SrNdGaO4 (Pna21) by r2SCAN (remark: 4f moments left out) => magnetic moment per atom 0.00 Bohr magnetons per atom
Ta2NiS6 (Cmc21) by r2SCAN+rVV10 => magnetic moment per atom 0.00 Bohr magnetons per atom
KSr2GdSn12O16 (P3) by r2SCAN (remark: the magnetic order is undecided) => magnetic moment per atom 0.22 Bohr magnetons per atom
Eu3GaO (P4/mbm) by r2SCAN => magnetic moment per atom 0.00 Bohr magnetons per atom
Nb2CI2 (P-3m1) by r2SCAN+D4 => magnetic moment per atom 0.00 Bohr magnetons per atom
BaLaAlTiO6 (F-43m) by HSE06 => magnetic moment per atom 0.00 Bohr magnetons per atom
LuV6S8 (P2/c) by r2SCAN => magnetic moment per atom 0.01 Bohr magnetons per atom
Mn2GaC MAX phase (P63/mmc) by r2SCAN => magnetic moment per atom 0.00 Bohr magnetons per atom
LiCrSiO4 (Imma) by r2SCAN+U => magnetic moment per atom 0.00 Bohr magnetons per atom
SrMgPt (P4/nmm) by r2SCAN => magnetic moment per atom 0.00 Bohr magnetons per atom
Ca2Co3O8 (P2/c) by r2SCAN+U => magnetic moment per atom 0.00 Bohr magnetons per atom
Ag14In6Ga7RhO28 (P-3) by r2SCANh => magnetic moment per atom 0.00 Bohr magnetons per atom
NaLaSb2O7 (Imma) by r2SCAN => magnetic moment per atom 0.00 Bohr magnetons per atom
YScS3 (Pnma) by r2SCAN => magnetic moment per atom 0.00 Bohr magnetons per atom
KBa3(CN2)(N3)F4 (Cmme) by r2SCAN+rVV10 => magnetic moment per atom 0.00 Bohr magnetons per atom
olivine Mg2GeO4 by HSE06 => magnetic moment per atom 0.00 Bohr magnetons per atom
Ba3Ni2PdO9 (P63/mmc) by r2SCAN+U => magnetic moment per atom 0.00 Bohr magnetons per atom
ZnAl2TiN4 (Pc) by r2SCAN => magnetic moment per atom 0.00 Bohr magnetons per atom
ordered In1.75Ga0.25O3 (R-3) by r2SCAN => magnetic moment per atom 0.00 Bohr magnetons per atom
LuFeB2 (Pnma) by r2SCAN => magnetic moment per atom 0.00 Bohr magnetons per atom
Cs3Li2SiAs3 (C2/m) by optB86b-vdW => magnetic moment per atom 0.00 Bohr magnetons per atom
Cs3Al11O18 (P-3m1) by r2SCAN => magnetic moment per atom 0.00 Bohr magnetons per atom
SnGe2 (Pmma) by r2SCAN => magnetic moment per atom 0.00 Bohr magnetons per atom
La7O7(O2)4 (Cm) by r2SCAN (remark: the magnetic order is undecided) => magnetic moment per atom 0.05 Bohr magnetons per atom
Ba2ScAlO5 (P63/mmc) by HSE06 => magnetic moment per atom 0.00 Bohr magnetons per atom
LiZr2TaC2O2 (R-3m) by r2SCAN => magnetic moment per atom 0.00 Bohr magnetons per atom
Mg2VO3 (I4/mmm) by r2SCAN => magnetic moment per atom 0.00 Bohr magnetons per atom
Sm2Ni2Si2Br (P-4m2) by r2SCAN (remark: 4f moments left out) => magnetic moment per atom 0.00 Bohr magnetons per atom
TiSn4Ge3O12 (P-1) by r2SCAN => magnetic moment per atom 0.00 Bohr magnetons per atom
Hf2SnN MAX phase by r2SCAN => magnetic moment per atom 0.00 Bohr magnetons per atom
Ca2GaSbO6 (R3) by r2SCAN+rVV10 => magnetic moment per atom 0.00 Bohr magnetons per atom
CsRbSc2Hf6N10 (Pm) by r2SCAN => magnetic moment per atom 0.00 Bohr magnetons per atom